{"compound": "triclinic C30H36Br2N2O4", "space_group": "P-1, No. 2", "method": "optB88-vdW", "computed E_gap [eV]": 1.80}
{"compound": "Ge2Bi2S5", "system": "sheet", "method": "TASK", "computed E_gap [eV]": 1.28}
{"compound": "rhombohedral Sb2SnTe4", "space_group": "R-3m, No. 166", "system": "+1.5% uniaxial strain along [1-100], other dimensions held", "method": "evGW0@r2SCAN", "computed E_gap [eV]": 0.42}
{"compound": "monoclinic BiBrSe", "space_group": "P2_1/m, No. 11", "system": "on the lattice of BiSeI", "method": "LDA", "computed E_gap [eV]": 1.08, "experimental value": "unstrained BiBrSe (Pnma): optical gap = 1.5 eV (light polarised E parallel to c)"}
{"compound": "monoclinic CdCu2SeSnTe3", "space_group": "Cm, No. 8", "method": "vdW-DF2", "computed E_gap [eV]": 0.00}
{"compound": "rhombohedral O8Sb2Sr3", "space_group": "R-3m, No. 166", "system": "-2% biaxial strain in the (0001) plane", "method": "HSE06", "computed E_gap [eV]": 4.46}
{"compound": "tetragonal IrNi2Sn", "space_group": "P4/mmm, No. 123", "method": "HSE06", "computed E_gap [eV]": 0.00}
{"compound": "tetragonal Pt2PuSi2", "space_group": "P4/nmm, No. 129", "method": "HSE06", "remark": "not the ground state", "computed E_gap [eV]": 0.00}
{"compound": "tetragonal FeIr2NiTa2Zn2", "space_group": "P-4m2, No. 115", "method": "PBEsol+DMFT", "computed E_gap [eV]": 0.00}
{"compound": "trigonal SeSn3Te2", "space_group": "P-3m1, No. 164", "system": "-1% uniaxial strain along [0001]", "method": "PBEsol", "computed E_gap [eV]": 0.00}
{"compound": "cubic Ag3S4TlZr", "space_group": "P-43m, No. 215", "system": "+1% biaxial strain in the (001) plane", "method": "HSE06", "computed E_gap [eV]": 2.84}
{"compound": "Ti3RuCoCu", "space_group": "I4/mmm", "system": "I4/mmm order with 100% unlike pairs", "method": "rev-vdW-DF2", "computed E_gap [eV]": 0.00}